Computed values

[DFT-PBE] Ni2InBi [P4mm], 16 GPa: DOS within ~0.2 eV of E_F = 0.375 states/eV per atom, Fermi-surface average of v_F = 5.854 10⁵ m/s
[revTPSS] TiWN [P3m1]: DOS within ~0.2 eV of E_F = 0.411 states/eV per atom, Fermi-surface average of v_F = 5.342 10⁵ m/s
[DFT-PBEsol] TiTaSiGe [Pmmm]: DOS within ~0.2 eV of E_F = 0.469 states/eV per atom
[DFT-PBE] Ti2IrPdSi4 [Pm], +0.75% uniaxial deformation along [010]: DOS within ~0.2 eV of E_F = 0.559 states/eV per atom, strain energy = 0.255 meV/atom, uniaxial stress (tension positive) = 0.793 GPa
[DFT-PBE] ordered Hf0.5Ti0.5Ge [P2_1/m] (remark: doubtful): DOS within ~0.2 eV of E_F = 0.295 states/eV per atom
[optB88-vdW] RuCuAl4 [Cmmm], (100) plane strained biaxially by -1.5%, remaining dimensions unchanged: DOS within ~0.2 eV of E_F = 0.359 states/eV per atom, strain energy = 6.232 meV/atom, average in-plane stress (σ_xx + σ_yy)/2 (tensile > 0) = -4.826 GPa
[DFT-PBE] TaTiSe2Te2 [P3m1]: DOS within ~0.2 eV of E_F = 0.678 states/eV per atom
[DFT-PBE] Pb2NbZrO6 [P4/mmm], under biaxial strain of -1.5% in the (001) plane: DOS within ~0.2 eV of E_F = 0.360 states/eV per atom, strain energy = 6.903 meV/atom, average in-plane stress (σ_xx + σ_yy)/2 (tensile > 0) = -5.299 GPa